Simulation summary

Formula	System	Method	Remark	¹⁷O C_Q [MHz]	Asymmetry parameter η of the electric field gradient tensor
InGaZnO4 (amorphous)	O atom (bonded to 2 Ga and 1 Zn; 1.86 Å from the defect) at interstitial H (charge +1; as a hydroxyl; nearest metals Ga at 2.4 Å, In at 2.6 Å, Ga at 2.8 Å, Ga at 2.9 Å and Zn at 3.0 Å)	r2SCAN meta-GGA	such values missed their lab check; a learned potential made the glass; includes a lasting rearrangement of the glass	3.40	0.60